r2SCAN+U shifted to the HSE06 gap predicts that WO(PO4) (No. 15) has a long-wavelength index of refraction of 2.09, a high-frequency relative permittivity of 4.35, a refractive index n (λ = 589 nm) of 2.11, a static electronic birefringence of 0.361, a birefringence at 589 nm of 0.245 and a direct absorption onset at α = 1 μm⁻¹ of 1.32 eV. r2SCAN+rVV10 gives ZnBr2·2H2O (No. 71) a computed electronic band gap of 4.26 eV. r²SCAN gives La2Pt4AgP3 (No. 115) a ΔEf of -0.96 eV per atom. r²SCAN gives BaPtF6 (No. 148) an electron effective mass m* of 4.20 m_e. r²SCAN gives Sc3IrCu (No. 63) a 450 nm reflectance of 34 %, a 550 nm reflectance of 43 %, a 633 nm reflectance of 50 % and a 650 nm reflectance of 51 %. r2SCAN shifted to the HSE06 gap gives RaMg2H6 (P4/mmm) a long-wavelength index of refraction of 1.86, a high-frequency relative permittivity of 3.48, a refractive index n (λ = 589 nm) of 1.92, a static electronic birefringence of 0.037, a birefringence at 589 nm of 0.043 and a V-number of 22. r2SCAN+U predicts that BiMnCr2O8 (No. 65) has a Re(ε) at 633 nm of 8.0 and a dielectric loss factor ε″ at 633 nm wavelength of 3.0. r2SCAN+rVV10 predicts that Y2Bi (No. 129) has an average Bader charge of Bi of -2.05 e. r²SCAN gives Y2Ga5 (No. 12) a modulus of elasticity in shear of 57.5 GPa, a Young's modulus of 140 GPa, a Poisson's ratio (μ) of 0.21, a theoretical density of 6.22 g/cm3, a bulk modulus (K) of 80.6 GPa and an AU of 0.16. r2SCAN+rVV10 predicts that K2CeAcTe4 (P2/m) has an energy above hull (E_hull) of 4 meV atom⁻¹, an E_coh per atom of 4.21 eV per atom, a theoretical density of 5.05 g/cm3 and a formation energy per atom including spin-orbit coupling of -1.701 eV per atom. r²SCAN predicts that Ti6BAs2 (No. 189) has a bare conduction-electron plasma energy Ep of 2.00 eV, a minimum unscreened plasma energy over polarizations of 1.25 eV, a lowest plasmon frequency of 19.48 eV, a −Re(ε)/Im(ε) at a wavelength of 633 nm of 0.12, an opaque-surface solar absorptance α_sol of 45 % and a luminous transmittance T_lum for a 10 nm thin film of 28 %. r2SCAN+U predicts that LiNiAlF6 (No. 102) has an average Bader charge of Li of 0.92 e, an average Bader charge of Ni of 1.52 e, an average Bader charge of Al of 2.64 e and an average Bader charge of F of -0.85 e. r²SCAN gives Y2Ga2Sn (No. 65) an ε″ (interband, 0.5 eV) of 41, an ε″ (interband, 0.75 eV) of 33, an ε″ (interband, 1 eV) of 33, an ε″ (interband, 1.25 eV) of 35, an ε″ (interband, 1.5 eV) of 30 and an ε″ (interband, 2 eV) of 19. r²SCAN gives ThCr2Si2-type BaRh2As2 (No. 139) a CIELAB lightness L* of 69, a colour parameter a* of 2, a color parameter b* of 2 and a CIE 1976 a,b chroma of 3. r²SCAN gives Rh2HfAl (P4/mmm) a plasma frequency ωp of 4.71 eV, a root mean square (RMS) electron velocity on the Fermi surface of 5.70 ×10⁵ m/s, a ρ0 × λ of 13.3 ×10⁻¹⁶ Ω m², an ωp,min of 2.26 eV, a plasma frequency along the direction where it is highest of 5.54 eV and a figure of merit ρλ along the optimal transport axis of 9.57 ×10⁻¹⁶ Ω m². r²SCAN gives CrFe7 (No. 139) a bandwidth of hyperbolic dispersion of 0.00 eV and an absorptive part ε2 of the interband dielectric function averaged from 800 to 2500 nm of 50.